DFT results

ferroelectric lithium tantalate, substitutional gadolinium impurity at the lithium site | HSE06 + a hydrogenic model with r2SCAN's band mass (remark: the host's gap is unsure; 4f levels left out) | transition level above valence band (+2/+1): 5.42 eV | transition level below conduction band (+2/+1): 0.06 eV
Nb₄N₃ (I4/mmm, No. 139), substitutional ruthenium impurity at the niobium site, lowest-energy inequivalent site | r2SCAN meta-GGA | Bader charge of Ru: 0.24 e | magnetic moment of Ru: 0.0 μB | relaxation volume: -2.8 Å³ | shortest Ru-N distance: 2.12 Å
InGaZnO4 (P2/m), vacancy of Ga next to a vacancy of O, with its cations ordered, on the O site with 2 Ga + 2 Zn neighbours at a mean 1.99 Å, net spin 1 μB at charge 0 and 0 μB at charge -1 | HISS (remark: such barriers missed their lab check, and real ones can be far lower) | classical capture barrier from the configuration-coordinate curves (electron capture at charge 0): 0.16 eV | Marcus capture barrier (electron capture at charge 0): 0.22 eV | Marcus capture barrier (hole capture at charge -1): 0.02 eV
normal near-interface C-C bond in model 4 of the polar-face SiO₂/4H-SiC stack, 1.1 Å into the 4H-SiC from interface 1, the Si face, (0001), of 4H-SiC against SiO2, total charge 0, reaction: C-C + HCl → C-Cl + H-C | HSE06 hybrid DFT (remark: one path at one site in one model; more than one step, with one saddle converged; not checked against measurements) | forward barrier: 4.37 eV | reverse barrier: 0.14 eV
β-Si3N4 (P63/m), Zn on Si's site, net spin 1 μB at charge +1 and 2 μB at charge 0 | DD-r2SCAN (remark: the spin is unsure; a lower electronic state was found; from an extrapolated curve; such values missed their lab check) | relaxation energy (charge +1, from the geometry of charge 0): 1.31 eV
3C-silicon carbide, substitutional bromine impurity at the carbon site, 1×10²⁰ cm⁻³ of defects in the +3 charge state, neglecting phonon-carrier scattering | r2SCAN + T-matrix and Boltzmann transport (remark: this method missed its lab check on dopants that give free carriers) | mean phonon-defect scattering rate from the mass change alone (2 THz): 0.45 ns⁻¹ | mean phonon-defect scattering rate from the mass change alone (3 THz): 3.1 ns⁻¹ | mean phonon-defect scattering rate from the mass change alone (4 THz): 16 ns⁻¹ | mean phonon-defect scattering rate from the mass change alone (6 THz): 260 ns⁻¹ | mean phonon-defect scattering rate from the mass change alone (8 THz): 110 ns⁻¹ | mean phonon-defect scattering rate from the mass change alone (12 THz): 63 ns⁻¹
H-covered Si(001)-2×1, calculated in a cell of four dimers, reaction H* + H* → H2(g) (recombinative desorption) at the two atoms of one dimer (Si-H and Si-H), 1.18 nm² supercell | HSE06-D3(BJ)//r2SCAN+rVV10 (remark: not checked against measurements) | reaction energy (to the separated products): 2.20 eV | reaction energy (to the adsorbed products, before desorption): 2.12 eV | desorption energy of the gaseous product: 0.08 eV
an isolated pair of neutral K and Ti atoms, lowest electronic state found, spin-unrestricted | scalar-relativistic r2SCAN | net number of unpaired spins (0.5 Å apart): 1 | net number of unpaired spins (0.6 Å apart): 1 | net number of unpaired spins (0.7 Å apart): 1 | net number of unpaired spins (0.8 Å apart): 3 | net number of unpaired spins (0.9 Å apart): 3 | net number of unpaired spins (1 Å apart): 5